Computed values

According to r2SCAN meta-GGA, Sn3AuY5 (P63/mcm, No. 193) has a field gradient Vzz (Au) of -16.1 ×10²¹ V/m², a field gradient's asymmetry (Au) of 0.00, a quadrupole coupling size (Au) of 213 MHz and a highest NQR line (Au) of 107 MHz. At the r2SCAN+rVV10 level, GeIrSe4 (C2/m, No. 12) shows a field gradient Vzz (Ir) of -8.64 ×10²¹ V/m² and a field gradient's asymmetry (Ir) of 0.20. At the r2SCAN meta-GGA level, AuCu4Sr2As3 (P-4m2, No. 115) shows a field gradient Vzz (Au) of 23.1 ×10²¹ V/m² and a field gradient's asymmetry (Au) of 0.00. At the r2SCAN+rVV10 level, BaYAuTe3 (P21/m) shows a field gradient Vzz (Au) of 3.43 ×10²¹ V/m², a field gradient's asymmetry (Au) of 0.74, a quadrupole coupling size (Au) of 45.4 MHz and a highest NQR line (Au) of 24.7 MHz. At the r2SCAN meta-GGA level, Ir2Rh3Ca2B4 (Fmmm, No. 69) shows a field gradient Vzz (Ir) of 29.9 ×10²¹ V/m² and a field gradient's asymmetry (Ir) of 0.34. At the r2SCAN meta-GGA level, HgAs2O6 (P-31m) shows a field gradient Vzz (Hg) of -10.2 ×10²¹ V/m², a field gradient's asymmetry (Hg) of 0.00, a quadrupole coupling size (Hg) of 95.9 MHz and a highest NQR line (Hg) of 47.9 MHz. According to r2SCAN+rVV10, HfHgTl2Cl6 (R3, No. 146) has a field gradient Vzz (Hg) of -1.16 ×10²¹ V/m², a field gradient's asymmetry (Hg) of 0.00, a quadrupole coupling size (Hg) of 10.9 MHz, a highest NQR line (Hg) of 5.43 MHz and a field gradient Vzz (Hf) of -1.17 ×10²¹ V/m². According to r2SCAN meta-GGA, LaHfZrIr2 (I-4m2) has a field gradient Vzz (Hf) of 21.3 ×10²¹ V/m². At the r2SCAN meta-GGA level, CdAuCe (P-62m, No. 189) shows a field gradient Vzz (Cd) of -0.82 ×10²¹ V/m² and a field gradient's asymmetry (Cd) of 0.49. At the r2SCAN meta-GGA level, MnPtZnGa (I-4m2) shows a field gradient Vzz (Pt) of 12.7 ×10²¹ V/m² and a field gradient's asymmetry (Pt) of 0.00. At the r2SCAN+rVV10 level, Rb3AuS2 (R-3c) shows a field gradient Vzz (Au) of -60.8 ×10²¹ V/m² and a field gradient's asymmetry (Au) of 0.00. According to r2SCAN+rVV10, IrSr2Si (R3m, No. 160) has a field gradient Vzz (Ir) of 20.5 ×10²¹ V/m², a field gradient's asymmetry (Ir) of 0.00, a quadrupole coupling size (Ir) of 405 MHz and a highest NQR line (Ir) of 202 MHz. At the r2SCAN meta-GGA level, Sn2PtPd (P21/m, No. 11) shows a field gradient Vzz (Pt) of 13.2 ×10²¹ V/m² and a field gradient's asymmetry (Pt) of 0.46. According to r2SCAN meta-GGA, Na2AcIrO6 (P21/c) has a field gradient Vzz (Ir) of 13.1 ×10²¹ V/m², a field gradient's asymmetry (Ir) of 0.78, a quadrupole coupling size (Ir) of 258 MHz and a highest NQR line (Ir) of 141 MHz. At the r2SCAN meta-GGA level, La3AgIn (Cmcm) shows a field gradient Vzz (Ag) of -2.96 ×10²¹ V/m², a field gradient's asymmetry (Ag) of 0.46, a field gradient Vzz (In) of -0.67 ×10²¹ V/m², a field gradient's asymmetry (In) of 0.92, a quadrupole coupling size (In) of 12.6 MHz and a highest NQR line (In) of 1.94 MHz. At the r2SCAN meta-GGA level, AuCu2PSe4 (I-42m, No. 121) shows a field gradient Vzz (Au) of 15.6 ×10²¹ V/m² and a field gradient's asymmetry (Au) of 0.00. According to r2SCAN meta-GGA, IrVTi2 (Ama2, No. 40) has a field gradient Vzz (Ir) of -3.82 ×10²¹ V/m² and a field gradient's asymmetry (Ir) of 0.49. At the r2SCAN meta-GGA level, AuAg2Ge (C2/c, No. 15) shows a field gradient Vzz (Au) of 15.7 ×10²¹ V/m², a field gradient's asymmetry (Au) of 0.01, a quadrupole coupling size (Au) of 208 MHz and a highest NQR line (Au) of 104 MHz. According to r2SCAN meta-GGA, Sr2Pt3AuSi4 (P-4m2) has a field gradient Vzz (Au) of 5.04 ×10²¹ V/m² and a field gradient's asymmetry (Au) of 0.00. According to r2SCAN meta-GGA, IrVTaTi (Pmmm, No. 47) has a field gradient Vzz (Ir) of 29.9 ×10²¹ V/m², a field gradient's asymmetry (Ir) of 0.41, a quadrupole coupling size (Ir) of 589 MHz and a highest NQR line (Ir) of 303 MHz. According to r2SCAN meta-GGA, Nb3Co3Ir2 (Pmmm) has a field gradient Vzz (Ir) of 6.25 ×10²¹ V/m², a field gradient's asymmetry (Ir) of 0.80, a quadrupole coupling size (Ir) of 123 MHz and a highest NQR line (Ir) of 68.0 MHz. At the r2SCAN meta-GGA level, Ir4Cr3V (I4/mmm, No. 139) shows a field gradient Vzz (Ir) of 10.2 ×10²¹ V/m² and a field gradient's asymmetry (Ir) of 0.13. At the r2SCAN meta-GGA level, AuHf2 (I4/mmm, No. 139) shows a field gradient Vzz (Hf) of 3.01 ×10²¹ V/m², a quadrupole coupling size (Hf) of 245 MHz, a highest NQR line (Hf) of 52.5 MHz, a field gradient Vzz (Au) of -24.2 ×10²¹ V/m² and a field gradient's asymmetry (Au) of 0.00. At the r2SCAN meta-GGA level, Sn2PtCs (Cmcm, No. 63) shows a field gradient Vzz (Pt) of 15.8 ×10²¹ V/m² and a field gradient's asymmetry (Pt) of 0.08. At the r2SCAN meta-GGA level, Ir3RuLa2 (P63/mmc, No. 194) shows a field gradient Vzz (Ru) of -4.70 ×10²¹ V/m². At the r2SCAN meta-GGA level, AuBaSi (P213, No. 198) shows a field gradient Vzz (Au) of 42.0 ×10²¹ V/m² and a field gradient's asymmetry (Au) of 0.00. According to r2SCAN meta-GGA, Ir3TaY2 (P63/mmc, No. 194) has a field gradient Vzz (Ir) of 16.0 ×10²¹ V/m², a field gradient's asymmetry (Ir) of 0.67, a quadrupole coupling size (Ir) of 315 MHz and a highest NQR line (Ir) of 169 MHz. According to r2SCAN meta-GGA, Al2AuTa (P4/mmm, No. 123) has a field gradient Vzz (Ta) of -1.96 ×10²¹ V/m², a field gradient's asymmetry (Ta) of 0.00, a quadrupole coupling size (Ta) of 150 MHz, a highest NQR line (Ta) of 32.1 MHz, a field gradient Vzz (Au) of 29.2 ×10²¹ V/m² and a field gradient's asymmetry (Au) of 0.00. At the r2SCAN meta-GGA level, Hg2GeO4 (Fddd, No. 70) shows a field gradient Vzz (Hg) of -50.4 ×10²¹ V/m², a field gradient's asymmetry (Hg) of 0.28, a quadrupole coupling size (Hg) of 472 MHz, a highest NQR line (Hg) of 239 MHz and a field gradient's asymmetry (Ge) of 0.65. According to r2SCAN meta-GGA, Pt4IrFe5 (Pmmm, No. 47) has a field gradient Vzz (Ir) of -6.92 ×10²¹ V/m², a field gradient's asymmetry (Ir) of 0.68, a quadrupole coupling size (Ir) of 137 MHz and a highest NQR line (Ir) of 73.3 MHz. According to r2SCAN meta-GGA, Ti3Rh4Au (R-3m) has a field gradient Vzz (Au) of 0.59 ×10²¹ V/m², a field gradient's asymmetry (Au) of 0.00, a quadrupole coupling size (Au) of 7.75 MHz and a highest NQR line (Au) of 3.88 MHz. At the r2SCAN meta-GGA level, CuCa2SrBa (P4/mmm, No. 123) shows a field gradient Vzz (Cu) of 0.97 ×10²¹ V/m², a field gradient's asymmetry (Cu) of 0.00, a quadrupole coupling size (Cu) of 5.16 MHz and a highest NQR line (Cu) of 2.58 MHz.